{"formula": "O vacancy decorated with NH near the interface of amorphous HfO2 on amorphous In2O3", "case": "2.4 Å into the amorphous In2O3 from interface 1", "xc": "DFT-r2SCAN", "remark": "one site in one model; one charge is only metastable; the glass itself may hold the carrier; the passivant doesn't stay bonded at the defect; includes a wider rearrangement of the stack; its depth differs with its charge; the same calculation in HSE06 missed its lab check", "(+2/+1) charge transition level above the a-In2O3 VBM [eV]": 1.18}